DFT results

| Formula | Symmetry | Case | Theory | Remark | Energy above the most favorable binding site at the terrace center [eV] |
|---|---|---|---|---|---|
| iridium (Ir) | Fm3̄m, no. 225 | atomic oxygen adsorbed on the (111) surface, O in a mid-terrace hcp site on unreconstructed vicinal (332), coordinated to 3 terrace Ir, close-packed B-type steps (triangular microfacet), terrace width 12.5 Å, one O per 8.1 Å of step | PBEsol | not checked against measurements; on a coarse k-mesh; may be a saddle | 0.16 |
| molybdenum (Mo) | Im3̄m, no. 229 | atomic silicon adsorbed on the (110) surface, unreconstructed vicinal (5 4 1̄) surface, steps along [11̄1], terrace width 11.5 Å, one Si per 8.1 Å of step length, Si at a mid-terrace site coordinated to 2 terrace Mo | PBEsol | not checked against measurements; on a coarse k-mesh; may be a saddle | 0.63 |